Compound; Case; Method; Remark; Hill-averaged bulk modulus [GPa]; Shear modulus G (VRH) [GPa]
polar orthorhombic HfO₂ (space group 29) with cation-site Cr at 18.8% and compensating O vacancies on 4.69% of the O sublattice; relaxed lattice parameters and positions (zero stress), one Hf₂₆Cr₆O₆₁ SQS, no configurational averaging; r2SCAN+rVV10; "not checked against measurements; uncertain, as one strain is very soft"; 188; 83
polar orthorhombic (Pca21) ZrO2 with S on 3.12% of the anion sites; variable-cell relaxation to zero stress, Zr₃₂O₆₂S₂ supercell; DFT-LDA; not checked against measurements; 213; 101
polar orthorhombic ZrO₂ (space group 29) with cation-site Ca at 6.25% and compensating O vacancies on 3.12% of the O sublattice; relaxed lattice parameters and positions (zero stress), one Zr₃₀Ca₂O₆₂ SQS, no configurational averaging; r2SCAN meta-GGA; "not checked against measurements; the polar phase is strongly distorted"; 201; 86
P21/c monoclinic phase of Hf₀.₅Zr₀.₅O₂ with Fe dopants at 12.5% of cation sites and charge-neutralizing O vacancies at 3.12% of sites; relaxed lattice parameters and positions (zero stress), one Hf₁₄Zr₁₄Fe₄O₆₂ SQS, no configurational averaging; r2SCAN+rVV10; not checked against measurements; 199; 87
Y,Ge-codoped polar orthorhombic (Pca2_1) ZrO₂ with Y on 6.25% and Ge on 3.12% of the cation sites and compensating vacancies on 1.56% of the O sites; relaxed lattice parameters and positions (zero stress), one Zr₂₉Y₂GeO₆₃ SQS, no configurational averaging; DFT (PBEsol); not checked against measurements; 191; 85
Pca2₁ Hf₀.₅Zr₀.₅O₂ with 3.12% C on the cation sites; relaxed lattice parameters and positions (zero stress), one Zr₁₆Hf₁₅CO₆₄ SQS, no configurational averaging; DFT-LDA; not checked against measurements; 222; 107
Sc-doped m-Hf₀.₅Zr₀.₅O₂ (space group P21/c), 6.25 cat.% Sc, with 1.56% compensating and 1.56% uncompensated vacancies on the O sites; relaxed lattice parameters and positions (zero stress), one Hf₁₅Zr₁₅Sc₂O₆₂ SQS, no configurational averaging; r2SCAN+rVV10; not checked against measurements; 180; 93
HfO₂:Al,V (6.25 and 6.25 cat%, respectively) in the monoclinic P21/c phase; relaxed lattice parameters and positions (zero stress), one Hf₂₈Al₂V₂O₆₄ SQS, no configurational averaging; r2SCAN+rVV10; not checked against measurements; 198; 90
Nb,N-codoped polar orthorhombic ZrO₂ (Pca2₁) with Nb on 3.12% of cation sites and N on 1.56% of anion sites; relaxed lattice parameters and positions (zero stress), one Zr₃₁NbO₆₃N SQS, no configurational averaging; r2SCAN meta-GGA; not checked against measurements; 202; 106
polar orthorhombic (Pca21) ZrO2 with Al on 6.25% of the cation sites, Si on 3.12% of the cation sites and compensating vacancies on 1.56% of the O sites; stress-free, one quasi-random Zr29Al2SiO63 cell; r2SCAN+rVV10; "not checked against measurements; the polar phase is strongly distorted"; 199; 77
HfO₂:Sc,Nb (3.12 and 3.12 cat%, respectively) in the monoclinic P21/c phase; relaxed lattice parameters and positions (zero stress), one Hf₃₀ScNbO₆₄ SQS, no configurational averaging; r2SCAN+rVV10; not checked against measurements; 190; 103
Pca2₁ Hf₀.₅Zr₀.₅O₂ with Ga on 3.12% and Ta on 3.12% of the cation sites; relaxed lattice parameters and positions (zero stress), one Hf₁₅Zr₁₅GaTaO₆₄ SQS, no configurational averaging; HSE06 hybrid DFT; not checked against measurements; 202; 108